Computed values

We ran HSE on Ga4AlN4P [Cm] and found that its energy of mixing from Al5N4P and Ga5N4P in the Imm2 structure is -20.34 meV/atom.
When Zn2GeTe4 [I-42m] (-1.5% [100] uniaxial strain) is calculated with HSE, the lattice constant c is 11.64 Å, the density is 5.440 g/cm³, the mean distance to the nearest neighbour is 2.618 Å, the shortest distance from Zn to its first shell of neighbours is 2.660 Å, the longest distance from Zn to its first shell of neighbours is 2.661 Å and the mean transverse strain is 0.423 %.
We ran r²SCAN on ordered Hf0.5Zr0.5SiO4 [I-4] (biaxial ε_∥ = -2.4%, (001) plane) and found that its energy relative to the unstrained cell is 18.88 meV/atom and its mean in-plane stress, positive in tension is -13.14 GPa.
When Hf2LaNaO6 [R3] is calculated with HSE (remark: without LO-TO splitting), the highest zone-center phonon frequency is 816 cm⁻¹.
We ran HSE on Sn2NiRhCa [I-4m2] and found that its lowest optical phonon at the zone centre (negative if imaginary) is 60.31 cm⁻¹.
When InAl2Y6Zn3 [Immm] is calculated with HSE12s, the volume is 23.9 Å³ per atom.
When GaSb3SeTe5 [Pm] is calculated with DFT-LDA, the volume is 29.3 Å³ per atom.
We ran AM05 on ordered NaMg0.5Zn0.5Sb0.75As0.25 [Fmm2] and found that its formation energy is -0.27 eV per atom.
We ran optB86b-vdW on Y4P3Se [I4/mmm] and found that its formation energy is -1.83 eV per atom.
When Co2GdSi2 [I4/mmm] is calculated with r²SCAN, the net magnetic moment is 0.00 μB per atom.
When ordered AuIn0.5Ga0.5O2 [Pnnm] is calculated with PET-MAD-S 1.6+D3(BJ) (machine-learned potential), the volume is 13.2 Å³ per atom.
When InCu6Sb [P-6m2] is calculated with GGA-PBEsol, the bulk modulus is 124 GPa.
We ran r²SCAN on ordered Ge1.5Si1.5C [Pmm2] (at 1.5 gigapascals) and found that its lattice constant a is 3.508 Å, its lattice constant b is 3.547 Å, its lattice constant c is 10.06 Å, its density is 4.326 g/cm³, its mean distance to the nearest neighbour is 2.127 Å and its shortest distance from Si to its first shell of neighbours is 2.012 Å.
We ran GGA-PBEsol on CuPt2Ti [I4/mmm] (remark: without LO-TO splitting) and found that its highest zone-center phonon frequency is 242 cm⁻¹.
We ran SevenNet-l3i5 (machine-learned potential) on InPd3Au2 [P-6m2] and found that its bulk modulus is 122 GPa.
When ordered CdBeS1.5Se0.5 [Pmm2] is calculated with GGA-PBEsol, the lowest optical phonon at the zone centre (negative if imaginary) is 49.04 cm⁻¹, the mean electronic relative permittivity is 6.249 and the long-wavelength refractive index (mean over directions) is 2.500.